Formula; Case; Functional; Remark; Activation energy relative to the separately adsorbed reactants [eV]
reaction Ru(acac)2* + O* → Ru(acac)* + CH3C(O)2CHC(CH3)O* on Ru(0001); acac: acetylacetonate; rev-vdW-DF2; "this method missed its lab check; only an estimate, as no saddle converged"; 3.00
Zn(C2H5)(a) + MoO2Br2(a) → Zn(C2H5)Br(a) + MoO2Br(a) on a Mo(110) surface; -; optB88-vdW//rev-vdW-DF2; "the same calculation in rev-vdW-DF2 missed its lab check; only an estimate, as no saddle converged; a reactant or product has no intact minimum"; 1.16
surface reaction Si3H8_ads + I_ads → SiH3SiH2SiH2_ads + HI_ads on Si-terminated TaSi2(10-12); -; rev-vdW-DF2; "this method missed its lab check; the surface itself rearranges; only an estimate, as no saddle converged"; 1.01
the reaction CoCl2* + SiCl3* → CoCl* + SiCl4* on Si-terminated CoSi2(111); -; RPBE//rev-vdW-DF2; further bonds break past the saddle; 1.22
CH2NC(CH3)NC + O → CHNC(CH3)NC + OH reaction with all species adsorbed on Ir(111); -; r2SCAN+rVV10//rev-vdW-DF2; the same calculation in rev-vdW-DF2 missed its lab check; 1.08
the reaction Al(C2H5)3Cl* + TaCl4* → Al(C2H5)2Cl* + Ta(C2H5)Cl4* on Al-terminated Al3Ta(110); -; RPBE//rev-vdW-DF2; "the program warned about an electronic state; the surface itself rearranges"; 1.96
surface reaction MoF5_ads + H_ads → MoF4_ads + HF_ads on Si-terminated Mo3Si(110); -; optB88-vdW//rev-vdW-DF2; "the same calculation in rev-vdW-DF2 missed its lab check; a lower path, on which other bonds change too, may exist"; 1.24
C2H4 + O → CH2CH + OH reaction with all species adsorbed on Co(0001); -; optB88-vdW//rev-vdW-DF2; the same calculation in rev-vdW-DF2 missed its lab check; 1.23